HfPt2Si2 (I4/mmm), neutral Hf vacancy, 25-atom cell, from the pure elements / AM05 (remark: doubtful: it includes the strain energy of another functional's geometry) / ΔEf: 2.57 eV
tetragonal K1 Nb1 O4 Rb2 (I-42m, No. 121), neutral potassium-on-rubidium antisite, 40-site supercell, all Δμ = 0 relative to the elemental phases / SG4 (remark: doubtful: it includes the strain energy of another functional's geometry) / ΔEf: -0.10 eV
Mg3Cd5S6Se2 (Cm), neutral S vacancy (site 3 of 6), 32-atom cell, from the pure elements / r2SCAN / ΔEf: 3.15 eV
orthorhombic ordered In0.25Al0.75N (Amm2, No. 38), neutral nitrogen vacancy defect (next to 3 Al and 1 In), 32-site supercell, all Δμ = 0 relative to the elemental phases / r²SCAN+D3(BJ)-ATM / ΔEf: 4.40 eV